First-principles data

We ran r²SCAN+rVV10 on wurtzite magnesium selenide (P63mc, hexagonal) and found that its computed band gap is 3.33 eV. Measurements on MgSe (zincblende, F-43m) find a band gap of 4.0 eV. When triclinic Ca8La8NiCo7Nb8O48 (P1, triclinic) is calculated with r²SCAN+U, the shear modulus is 68 GPa and the Young's modulus is 179 GPa. We ran r²SCAN+rVV10 on a neutral Te vacancy (VTe) in tetragonal digallium pentatelluride (I4/m, tetragonal) (Te-rich conditions) and found that its formation energy is 1.73 eV. We ran r2SCAN on cubic Al32H (P-43m, cubic) (spin-restricted) and found that its formation energy is 0.03 eV per atom. When hexagonal Sc2Fe3Al (P63/mmc, hexagonal) is calculated with r2SCAN, the net magnetic moment is 0.00 μB per atom. When 2H-aluminum nitride is calculated with r²SCAN+rVV10, the density is 3.28 g/cm³, the energy above competing phases is -1654 meV/atom and the cohesive energy is 5.95 eV/atom. When it is measured, the density is 3.26 g/cm³ (point group 6mm) and the cohesive energy is 5.76 eV per atom (heats of formation). When monoclinic PdHfTe2 (100) (P21/c, monoclinic) is calculated with r²SCAN+rVV10, the ionization potential is 4.97 eV. We ran r2SCAN on Si at an interstitial site (Si_{i}) in orthorhombic ZnTi6N4 (Cmcm, orthorhombic) (remark: with one Zn atom pushed out of its site, with the framework broken) and found that its binding energy of one added Si atom is -4.00 eV.